{"compound": "BaSiO3", "space_group": "R-3m", "system": "Ba interstitial", "method": "HSE06", "remark": "further charges may be stable", "transition level above valence band (+2/0) [eV]": 3.18, "transition level below conduction band (+2/0) [eV]": 2.13}
{"compound": "MgOHF", "space_group": "Pnma", "system": "(1 0 0)-oriented surface, outermost layer F, subsurface Mg", "method": "r2SCAN", "surface energy [J/m2]": 0.79}
{"compound": "Os4CeB4", "space_group": "P42/n", "system": "(0 0 1)-oriented surface, outermost layer Os2B2, subsurface Ce", "method": "r2SCAN", "tensile surface stress averaged over directions [N/m]": 2.5}
{"compound": "SbF5", "space_group": "C2/c", "system": "(1 0 0)-oriented surface, outermost layer F, subsurface F and SbF", "method": "r2SCAN+rVV10", "tensile surface stress averaged over directions [N/m]": 0.0}
{"compound": "In5YCa4", "space_group": "P4/mmm", "system": "(0 0 1)-oriented surface, outermost layer Ca, subsurface In, Ca, In, Ca, In and Y", "method": "r2SCAN", "work function [eV]": 2.76}
{"compound": "Ga4Ba3Si2", "space_group": "C2/m", "system": "(2 0 -1)-oriented surface, outermost layer Ga, subsurface Ba", "method": "r2SCAN", "tensile surface stress averaged over directions [N/m]": 0.9}
{"compound": "columbite Nb2CaO6", "system": "(0 1 0)-oriented surface, outermost layer 2 O, subsurface 2 O and 2 O, from the bulk band edges", "method": "HSE06", "ionization energy [eV]": 8.66}
{"compound": "3C-SiC", "space_group": "F-43m", "system": "interstitial S (S_i) diffusion, neutral", "method": "HSE06", "remark": "r2SCAN's barrier changed by +0.32 eV from the smaller supercell to the larger, so it may not be converged in the cell's size", "migration barrier (in all three dimensions) [eV]": 1.39}